Calculated properties

Formula  Space group  System  Functional  Remark  Electron affinity [eV]  experimental value
bismuth tellurium chloride (BiTeCl)  #186  sheet, 1L  DFT-LDA  doubtful  5.3  -
PbBrI  R3m  sheet, 3 layers  vdW-DF-cx  doubtful  3.9  -
cadmium dichloride (CdCl2)  -  Sb substitutional on Cd (Sb_Cd) in a sheet, with 8.33% antimony  DFT (PBEsol)  -  3.9  -
(100)-oriented LaSiGeTaO8 surface  #119  film thickness 10.4 Å  r2SCAN meta-GGA  -  4.1  -
MoWS2Se2  #6  sheet, 2 layers thick  r2SCAN+D3(BJ)  -  4.1  -
(11-20)-oriented wurtzite aluminum monophosphide surface  #186  film thickness 5.8 Å  DFT-LDA  -  4.7  -
Li2GaAlO4 (lithium gallium aluminum oxide)  #12  (010) facet, film thickness 7.1 Å  revPBE+D3(BJ)  -  3.1  -
4H-Ge  P63/mmc  (0001) surface, 13.4 Å film, hydrogen-capped  revPBE  -  4.1  -
CdTeMoO6  #113  sheet, 1L  PBE+D3(BJ)  -  4.8  -
lanthanum lutetium oxide (LaLuO3)  #62  (001) facet, film thickness 11.6 Å  DFT (PBEsol)  -  1.9  -
(11-20)-oriented ordered SnSe0.5Te0.5 surface  #166  film thickness 4.3 Å  DFT (PBEsol)  -  3.8  -
(100)-oriented chalcostibite copper antimony disulphide surface  -  film thickness 9.0 Å  HSE06 hybrid DFT  -  4.6  CuSbS2 (Pnma): electron affinity 3.43 eV (XPS)
Si5C  I-4m2  (100) surface, 5.4 Å film, hydrogen-capped  PBEsol+D3(BJ)  -  3.9  -
marcasite-type OsP2  Pnnm  (010) surface, 11.8 Å film  r2SCAN meta-GGA  -  4.8  -
Cs4RhCuC4 (cesium rhodium copper carbide)  #164  (11-20) facet, film thickness 11.2 Å  DFT (PBEsol)  -  1.2  -
HfZrO4  Pmmn  (010) surface, 7.1 Å film  DFT-LDA  -  3.0  -